Calculated properties

Within PET-OMat-S (machine-learned potential), NaBaCdP (P4/nmm) is found to have a frequency of the lowest Γ-point optical mode (negative values denote imaginary frequencies) of 25.18 cm⁻¹.

SnVO2 (R-3m) was studied in MACE-MPA-0 (machine-learned potential), where its frequency of the lowest Γ-point optical mode (negative values denote imaginary frequencies) equals 57.29 cm⁻¹.

Mg5AgIn (P4/mmm) was studied in vdW-DF-C09, where its frequency of the lowest Γ-point optical mode (negative values denote imaginary frequencies) equals 88.51 cm⁻¹.

Within PET-OMat-S (machine-learned potential), Fe3YPb2O8 (P4/mmm) is found to have a frequency of the lowest Γ-point optical mode (negative values denote imaginary frequencies) of -63.62 cm⁻¹.

Within PET-OMat-S (machine-learned potential), ordered MnS0.25Se0.75 (Amm2) (remark: not the ground state) is found to have a frequency of the lowest Γ-point optical mode (negative values denote imaginary frequencies) of 56.91 cm⁻¹.

Within GGA-PBEsol, GaCuY (C2/m) is found to have a frequency of the lowest Γ-point optical mode (negative values denote imaginary frequencies) of 80.91 cm⁻¹.

Ni3Fe5Mn2 (P2/m) was studied in MACE-MPA-0 (machine-learned potential), where its frequency of the lowest Γ-point optical mode (negative values denote imaginary frequencies) equals 82.56 cm⁻¹.

C6H7IO3 (P1) was studied in rVV10, where its frequency of the lowest Γ-point optical mode (negative values denote imaginary frequencies) equals 69.71 cm⁻¹.

Within GGA-PBEsol, Zr3SiN (Cmcm) is found to have a frequency of the lowest Γ-point optical mode (negative values denote imaginary frequencies) of 128.6 cm⁻¹.

Within MACE-MPA-0 (machine-learned potential), Na2ScMnO4 (P2/m) is found to have a frequency of the lowest Γ-point optical mode (negative values denote imaginary frequencies) of -211.5 cm⁻¹.

Within SevenNet-0 (machine-learned potential), FeScC2 (Amm2) is found to have a frequency of the lowest Γ-point optical mode (negative values denote imaginary frequencies) of 169.7 cm⁻¹.

SrCu4CS (P-6m2) was studied in PET-MAD-S 1.6 (machine-learned potential), where its frequency of the lowest Γ-point optical mode (negative values denote imaginary frequencies) equals -156.2 cm⁻¹.

Al2Ga3InN6 (C222) (under biaxial strain of -2% in the (001) plane) was studied in GGA-PBEsol, where its frequency of the lowest Γ-point optical mode (negative values denote imaginary frequencies) equals 146.6 cm⁻¹, its ⟨ε∞⟩ equals 5.735 and its directionally averaged long-wavelength refractive index equals 2.395.

Within r²SCAN, NaCuBrI (P3m1) (on the lattice of AgCuBrI) is found to have a frequency of the lowest Γ-point optical mode (negative values denote imaginary frequencies) of 22.35 cm⁻¹.

Within GGA-PBEsol, In2CaGe (Fm-3m) is found to have a frequency of the lowest Γ-point optical mode (negative values denote imaginary frequencies) of 86.81 cm⁻¹.

ordered NiSi0.5Ge0.5 (Fm-3m) (at 12 GPa) was studied in r²SCAN, where its frequency of the lowest Γ-point optical mode (negative values denote imaginary frequencies) equals 156.5 cm⁻¹.